Calculated properties

| Compound | System | Functional | Remark | Result |
|---|---|---|---|---|
| bare α-quartz SiO2(0001), closed by siloxane bridges | reaction SiMe3(NMe2) → SiMe3* + NMe2* (dissociative adsorption), 1.44 nm² cell | r2SCAN+rVV10 | - | ΔZPE‡ (transition state minus adsorbed state) -0.04 eV; zero-point correction to E_TS, with the separated reactants as the zero of energy -0.04 eV; ΔE_ZPE of adsorption, prior to reaction 0.00 eV |
| Si(111), with one H on each top Si atom | etch step (*Si)SiCl3 + Cl(g) → *Si• + SiCl4(g) (Cl• breaking the last Si-Si back bond), 1.15 nm² cell | r2SCAN+rVV10 | the saddle covers only part of the step; the saddle may be that of another motion | zero-point energy correction to the activation barrier, relative to the adsorbed state 0.00 eV |